DFT results

F-bearing a-HfO$_2$ + 6.7 HF(ads)/nm² in a rearranged geometry, 1.20 nm² surface cell by r²SCAN+rVV10 (remark: a rebuilt layer, which a real surface needn't reach; from a provisional projection; one patch of a glass that a learned potential made) -> bond-averaged ICOHP for intact back bonds from surface O with 1 added H to neighboring Hf, after modification -3.29 eV